DFT results

gas-phase reaction Fe(Me-amd)2 + H2O → Fe(OH)(Me-amd) + HMe-amd, Me-amd: N,N'-dimethylacetamidinato by PBE0-D3(BJ) (remark: not checked against measurements; a ground state's spin is unsure) -> entropy of reaction at 298 K and 1 bar 46 J/(mol K)
4H-SiC, arsenic incorporated on the silicon sublattice next to boron incorporated on the carbon sublattice (As_Si–B_C), 4H polytype, charge +1, spin 1/2, on the quasi-cubic site of C and the quasi-cubic site of Si, about C1 symmetry, nucleus: As with 3 C at 1.93 Å and 1 B at 1.94 Å, part of the defect, 1.94 Å from the atom with the most spin by DD-PBE0 on HSE06 geometries (remark: probably depends on the cell's size; the isotropic part lacks core polarization) -> Fermi contact hyperfine constant of ⁷⁵As -39.9 MHz, axial hyperfine interaction parameter b for ⁷⁵As (where A∥ = a + 2b) -1.29 MHz
one Hf atom on free-standing pristine monolayer 1T-PtS2 by rev-vdW-DF2 on r2SCAN+rVV10 geometries (remark: the same calculation in r2SCAN+rVV10 missed its lab check; at its deepest site the atom has taken the place of one Pt, which it pushed off) -> E_bind at the most favourable binding site, free-atom reference, positive when bound 8.05 eV
an extra La atom in amorphous Cu50Ta50, relaxed from the largest voids, mean over sites by RPBE on r2SCAN geometries (remark: not checked against measurements; a learned potential made the glass; other atoms move most in some hops) -> E_sol at the saddle point of the easiest hop, referenced to bulk La 2.79 eV